Computed values

Calculations on AgCd2InSe4 (I-42m) (temperature: 300) with HSE yield a lattice thermal conductivity in its best direction at 300 K by the Boltzmann equation in HSE06 of 3.11 W/(m K), a mean lattice thermal conductivity with one isotope of each element at 300 K by the Boltzmann equation in HSE06 of 3.07 W/(m K), a share of the heat-carrying phonons' scattering that is by four-phonon collisions at 300 K by the Boltzmann equation in HSE06 of 30.6 %, a free path beyond which half of the heat is carried at 300 K by the Boltzmann equation in HSE06 of 131.7 nm, a lattice thermal conductivity along a at 300 K by the Boltzmann equation in HSE06 of 3.02 W/(m K) and a lattice thermal conductivity along b at 300 K by the Boltzmann equation in HSE06 of 3.02 W/(m K).

Calculations on SrGeTeO6 (P312) (temperature: 300) with HSE yield a lattice thermal conductivity in its best direction at 300 K by the Boltzmann equation in HSE06 of 12.60 W/(m K), a mean lattice thermal conductivity with one isotope of each element at 300 K by the Boltzmann equation in HSE06 of 10.43 W/(m K), a share of the heat-carrying phonons' scattering that is by four-phonon collisions at 300 K by the Boltzmann equation in HSE06 of 5.0 %, a free path beyond which half of the heat is carried at 300 K by the Boltzmann equation in HSE06 of 36.0 nm, a lattice thermal conductivity along a at 300 K by the Boltzmann equation in HSE06 of 12.60 W/(m K) and a lattice thermal conductivity along b at 300 K by the Boltzmann equation in HSE06 of 12.60 W/(m K).